Simulation summary

According to B3LYP-D4/C-PCM with 12 explicit outer waters, aqueous [NbO(OH)2(H2O)3]⁺ (octahedral, singlet) has a mean Nb=O distance of 1.757 Å, an average niobium–hydroxide bond distance of 1.910 Å, a Nb–water bond distance (avg.) of 2.241 Å, an average number of HBs donated to the outer solvating waters of 7 and an average number of hydrogen bonds accepted from outer-sphere water molecules of 2.3.